{"formula": "Co2AlSi2", "sg": "P-3m1", "case": "Li substituting for Al, 1 in 6", "xc": "r²SCAN+rVV10", "electronic density of states near the Fermi level (within about 0.4 eV) [states/eV per atom]": 0.400}
{"formula": "TiCu6Al6", "sg": "C2/m", "case": "Al_Cu^× (site 2 of 2), 26-atom supercell", "xc": "PBEsol", "electronic density of states near the Fermi level (within about 0.4 eV) [states/eV per atom]": 0.310}
{"formula": "Sc2Ge2Te5", "sg": "R3m", "case": "Se_Te (site 4 of 5), 1/20 substitution", "xc": "rVV10", "electronic density of states near the Fermi level (within about 0.4 eV) [states/eV per atom]": 0.235}
{"formula": "Ti5AlSb2", "sg": "C2/c", "xc": "r²SCAN+SOC", "electronic density of states near the Fermi level (within about 0.4 eV) [states/eV per atom]": 0.842}
{"formula": "Al3BNAs3", "sg": "P1", "xc": "LDA", "electronic density of states near the Fermi level (within about 0.4 eV) [states/eV per atom]": 0.079}
{"formula": "IrNiSi4", "sg": "R-3m", "case": "Zn_Si (4-fold site), 1/16 substitution", "xc": "r²SCAN+SOC", "electronic density of states near the Fermi level (within about 0.4 eV) [states/eV per atom]": 0.247}
{"formula": "ZrNb5N6", "sg": "P-6m2", "case": "V_N^× (site 3 of 3), 48-atom supercell", "xc": "HSEsol", "electronic density of states near the Fermi level (within about 0.4 eV) [states/eV per atom]": 0.230}
{"formula": "MgNiSi", "sg": "Pnma", "xc": "HSEsol", "electronic density of states near the Fermi level (within about 0.4 eV) [states/eV per atom]": 0.283}